DFT results

| Compound | Symmetry | System | Functional | Remark | Result | experiment |
|---|---|---|---|---|---|---|
| zinc oxide | - | - | PBE | - | theoretical largest energy gap near the Fermi level 0.744 eV; theoretical gap between the highest occupied and lowest unoccupied levels 0.744 eV | band gap 3.2 eV (300 K) |
| InAlSb2 | P3m1 | neutral In-on-Al antisite, 36-atom cell | PBEsol | - | theoretical largest energy gap near the Fermi level 0.393 eV; theoretical gap between the highest occupied and lowest unoccupied levels 0.393 eV | - |
| matlockite-type BaFCl | P4/nmm | $\mathrm{Va_{F}}^{×}$ center, periodic cell with 24 atoms | PBE | doubtful: a missing or small moment may come from starting with too little spin, or none | theoretical largest energy gap near the Fermi level 4.713 eV; theoretical gap between the highest occupied and lowest unoccupied levels 0.000 eV | - |
| Al$_{4}$SeS$_{3}$ | P3m1 | - | r2SCAN+D3(BJ) | - | theoretical largest energy gap near the Fermi level 1.608 eV; theoretical gap between the highest occupied and lowest unoccupied levels 1.608 eV | - |
| barium titanate | Pm | - | PBE | - | theoretical largest energy gap near the Fermi level 1.777 eV; theoretical gap between the highest occupied and lowest unoccupied levels 1.777 eV | BaTiO3 (perovskite, P4mm): band gap 3.3 eV (approximate) |
| In2Al2As3P | Fmm2 | - | HSE06 | - | theoretical largest energy gap near the Fermi level 1.690 eV; theoretical gap between the highest occupied and lowest unoccupied levels 1.690 eV | - |
| thortveitite-type yttrium disilicate | - | - | AM05 | - | theoretical largest energy gap near the Fermi level 5.014 eV; theoretical gap between the highest occupied and lowest unoccupied levels 5.014 eV | - |
| LuScTa2O8 | C2 | neutral O vacancy (site 2 of 4), 24-atom cell | HSEsol | - | theoretical largest energy gap near the Fermi level 2.934 eV; theoretical gap between the highest occupied and lowest unoccupied levels 1.974 eV | - |
| wurtzite magnesium telluride | - | $\mathrm{Va_{Mg}}^{×}$ center, 36-atom simulation cell, -0.5% equibiaxial strain parallel to (0001) | r²SCAN | - | theoretical largest energy gap near the Fermi level 2.716 eV; theoretical gap between the highest occupied and lowest unoccupied levels 0.000 eV | undoped MgTe (β, wurtzite, P63mc): band gap 3.49 eV (direct) |
| GeSi3 | P3m1 | - | HSE06 | - | theoretical largest energy gap near the Fermi level 0.959 eV; theoretical gap between the highest occupied and lowest unoccupied levels 0.959 eV | - |
| AlGa$_{2}$InO$_{6}$ | R3 | $\mathrm{Al_{Ga}}^{×}$ center (site 2 of 2), periodic cell with 40 atoms | HSE06@PBE | - | theoretical largest energy gap near the Fermi level 4.373 eV; theoretical gap between the highest occupied and lowest unoccupied levels 4.373 eV | - |
| SiGeO$_{4}$ | Cmmm | $\mathrm{Si_{Ge}}^{×}$ center, biaxially strained by -2.25% in the (001) plane (tetragonal {001}), cell of 24 atoms | HSE06@PBE | - | theoretical largest energy gap near the Fermi level 5.447 eV; theoretical gap between the highest occupied and lowest unoccupied levels 5.447 eV | - |
| ZnCdTe$_{2}$ | P1 | $\mathrm{Va_{Te}}^{×}$ center (site 4 of 4), periodic cell with 32 atoms | B3LYP | - | theoretical largest energy gap near the Fermi level 2.387 eV; theoretical gap between the highest occupied and lowest unoccupied levels 2.387 eV | - |
| lead metagermanate | C2/m | $\mathrm{Va_{O}}^{×}$ center (next to 2 Ge), periodic cell with 30 atoms | HSE06 | doubtful | theoretical largest energy gap near the Fermi level 0.819 eV | PbGeO3 (phase not stated): optical gap 3.94 eV (powder, nanostructure, flower-like microstructures of nanorods 100-300 nm wide, optical absorption edge) |
| Ga$_{2}$SeS | P3m1 | $\mathrm{Si_{Ga}}$ center (site 4 of 4), sublattice concentration 1/16 | PBE+D3 | - | theoretical largest energy gap near the Fermi level 0.849 eV; theoretical gap between the highest occupied and lowest unoccupied levels 0.000 eV | - |
| YGe$_{2}$NbO$_{8}$ | I$\bar{4}$ | - | LDA | - | theoretical largest energy gap near the Fermi level 2.841 eV; theoretical gap between the highest occupied and lowest unoccupied levels 2.841 eV | - |
| Sn$_{3}$S$_{2}$Se$_{4}$ | - | $\mathrm{Ga_{Sn}}$ center (next to 3 S and 3 Se) in a sheet, sublattice concentration 1/9 | HSE06 | - | theoretical largest energy gap near the Fermi level 0.872 eV; theoretical gap between the highest occupied and lowest unoccupied levels 0.091 eV; M$_{tot}$ per cell 1 Bohr magnetons; largest on-site spin moment 0.247 Bohr magnetons | - |
| Al$_{3}$YO$_{6}$ | R3 | $\mathrm{Va_{Al}}^{×}$ center (site 1 of 3), periodic cell with 40 atoms | PBE | - | theoretical largest energy gap near the Fermi level 5.032 eV; theoretical gap between the highest occupied and lowest unoccupied levels 0.042 eV | - |
| Al2PAs | R3m | under +0.5% of biaxial strain in the (0001) plane ({111} on the underlying cubic axes) | LDA | - | theoretical largest energy gap near the Fermi level 1.323 eV; theoretical gap between the highest occupied and lowest unoccupied levels 1.323 eV | - |
| MoW$_{2}$S$_{4}$Se$_{2}$ | - | 2D slab | HSE03 | - | theoretical largest energy gap near the Fermi level 1.929 eV; theoretical gap between the highest occupied and lowest unoccupied levels 1.929 eV | - |
| NaLiGeTeO6 | R3 | - | HSE06@PBE | - | theoretical largest energy gap near the Fermi level 5.061 eV; theoretical gap between the highest occupied and lowest unoccupied levels 5.061 eV | - |
| Ge2Si | C2/m | Al substituting for Si, 25% Al | PBE | - | theoretical largest energy gap near the Fermi level 0.223 eV; theoretical gap between the highest occupied and lowest unoccupied levels 0.000 eV | - |
| Ga2AlPAs2 | I-4m2 | - | HSE06@PBE | - | theoretical largest energy gap near the Fermi level 2.095 eV; theoretical gap between the highest occupied and lowest unoccupied levels 2.095 eV | - |
| beta-Si3N4 | P63/m | S substituting for N (site 2 of 2), 1 in 24 | PBEsol+D3(BJ) | - | theoretical largest energy gap near the Fermi level 3.251 eV; theoretical gap between the highest occupied and lowest unoccupied levels 0.000 eV | undoped Si3N4 (amorphous): band gap 5.0 eV (approximate value) |